Calculated properties

HSE06 gives CdPtSeO6 [P-31c] a calculated min. direct gap of 3.36 eV.

r2SCAN+rVV10 gives lithium pertechnetate (LiTcO<sub>4</sub>) [P2<sub>1</sub>/c] a shear modulus G of 15 GPa and an elastic modulus of 38 GPa.